Simulation summary

- iridium bismuth oxide (IrBiO4) (P21/c, monoclinic), (001) face, 11.0 Å film: PBEsol surface formation energy 0.8 J/m2